Simulation summary

Crystal, Symmetry, Case, Method, Remark, Result, experiment
Co₂PtNi₅, I4/mmm, -, PBEsol+DMFT, -, calculated Eg 0.00 eV, -
Fe₄Cr, I4/mmm, -, PET-OMat-S (machine-learned potential), -, wavenumber of the lowest-lying optical phonon at the Brillouin zone centre (negative if imaginary) 161.1 cm-1, -
Zn₂Sn₃Mg₃O₈, P4mm, -, GGA-PBEsol, -, formation energy from the elements -1.69 eV/atom, -
RhCo3Zn4, P4/mmm, on the lattice of RhPt3Zn4, HSE, doubtful: the cell isn't fully relaxed, net spin moment 0.64 μB per atom, -
LiHSe, Ama2, -, MGGAC, -, calculated Eg 3.73 eV, -
NaSe, Cmce, -, HSE, -, calculated Eg 1.87 eV, -
ordered Sn₀.₅Si₀.₅S₂, I-4, -, r²SCAN, -, formation energy from the elements -0.62 eV/atom, -
TaWRe2P4, Fmm2, -, PET-OMat-S (machine-learned potential), -, G_Hill 112.8 GPa; Young's modulus (Voigt–Reuss–Hill average) 288.1 GPa; Poisson's ratio from the Hill-averaged bulk and shear moduli 0.277; longitudinal acoustic velocity (polycrystalline average) 5.481 km s⁻¹; shear sound speed (polycrystalline) 3.045 km s⁻¹; ΘD (elastic) 412.3 K, -
B3P2Sb, Imm2, at 4 GPa, r²SCAN, -, longest B bond length in the first coordination shell 2.188 angstrom; relative volume change -2.603 %, -
SrMgZn2Ga2, P-3m1, -, PET-OMAD-S (machine-learned potential), -, formation energy from the elements -0.31 eV/atom, -
ordered In₀.₂₅Al₀.₇₅P₀.₅Sb₀.₅, Amm2, -, PET-MAD-S 1.6 (machine-learned potential), -, G_Hill 31.32 GPa; Young's modulus (Voigt–Reuss–Hill average) 80.13 GPa; frequency of the highest optical mode at Γ in the computed cell 371.4 cm-1; Poisson's ratio from the Hill-averaged bulk and shear moduli 0.279; Vickers hardness (empirical model) 4.730 GPa; longitudinal acoustic velocity (polycrystalline average) 5.049 km s⁻¹, -
HfSe, F-43m, -, SCAN, -, D(E) averaged from about 0.2 eV below to about 0.2 eV above EF 1.359 states/eV per atom; mean Fermi velocity ⟨vF⟩ 2.994 10⁵ m/s, -
ZnS, P3m1, "+2% biaxial strain in the (11-20) plane, other dimensions held", HSE, -, calculated Eg 3.18 eV, "unstrained ZnS (phase not stated): band gap = 3.54 eV (300 K, direct)"
RbClF₆, R-3m, -, PET-MAD-S 1.6 (machine-learned potential), -, wavenumber of the lowest-lying optical phonon at the Brillouin zone centre (negative if imaginary) -48.98 cm-1, -
CsHgBrI2, P21/m, -, DSH, -, calculated Eg 4.47 eV, -
In₂Pt₃Mg, P-3m1, -, rMS-RPBEl, -, D(E) averaged from about 0.2 eV below to about 0.2 eV above EF 0.364 states/eV per atom, -
Zn₂SrGe₂, P-3m1, -, r²SCAN, -, ρλ figure of merit for c-axis transport 30.85 10⁻¹⁶ Ω m², -
Mo₂Ti₃Ge₃C₈, P3m1, -, GGA-PBEsol, -, average volume per atom 12.5 Å^3/atom, -
SrAu2PdGe, Imm2, -, r²SCAN, -, D(E) averaged from about 0.2 eV below to about 0.2 eV above EF 0.433 states/eV per atom; ħω_p (directional average) 5.029 eV; direction-averaged resistivity scaling figure of merit (ρ0λ) 14.40 10⁻¹⁶ Ω m², -
Ta₆BSi₂, P-62m, -, r²SCAN, -, D(E) averaged from about 0.2 eV below to about 0.2 eV above EF 0.957 states/eV per atom, -
Hf₂OS, P6₃/mmc, -, SOGGA, -, D(E) averaged from about 0.2 eV below to about 0.2 eV above EF 0.347 states/eV per atom, -
Ca2Bi2O7, P-1, -, GGA-PBEsol, without LO-TO splitting, ω_max(Γ) 661 cm-1, -
MnGaGe, P4/nmm, -0.8% uniaxial strain along [100], HSE, without LO-TO splitting, ω_max(Γ) 241 cm-1, -
MoCdSrBaO₆, F-43m, on the lattice of BaSrZnMoO6, GGA-PBEsol, -, wavenumber of the lowest-lying optical phonon at the Brillouin zone centre (negative if imaginary) -199.5 cm-1; one-third of the trace of the high-frequency dielectric tensor 5.215; directionally averaged long-wavelength refractive index 2.284; Δn (ne − no) 0.000, -
ordered Cs₀.₅Rb₀.₅BrF, I4mm, -, GGA-PBEsol, doubtful, hole eff. mass (directional harmonic avg.) 2.433 mₑ, -
PdNiIr₄La₄, C2/m, -, r²SCAN, -, formation energy from the elements -0.69 eV/atom, -
Cu₂O, Cmcm, -, r²SCAN, -, mean NN distance 1.856 angstrom; cell parameter a 3.692 angstrom; cell length b 7.213 angstrom; shortest Cu–X distance (X any atom) 1.854 angstrom, -
Au₄Pt, I4/m, +1.5% biaxial strain in the (100) plane, vdW-DF3-opt2, -, D(E) averaged from about 0.2 eV below to about 0.2 eV above EF 0.332 states/eV per atom; E_strained − E_unstrained 2.083 meV per atom; half-trace of the in-plane stress tensor (compression negative) 1.298 GPa, -
LiNa₃Rb₂H₆, C2, -, WC, doubtful: it includes the strain energy of another functional's geometry, formation energy from the elements -0.21 eV/atom, -
tetragonal WO3, P4/ncc, +1.5% uniaxial strain along [110], GGA-PBEsol, -, E_strained − E_unstrained 1.779 meV per atom; applied uniaxial stress (σ > 0 for tension) 2.607 GPa, -
LiNbPtZn, F-43m, -, LC-ωPBE, without LO-TO splitting, ω_max(Γ) 449 cm-1, -
MgY2Co2, Immm, at 1.5 GPa, HSE, -, wavenumber of the lowest-lying optical phonon at the Brillouin zone centre (negative if imaginary) 111.6 cm-1, -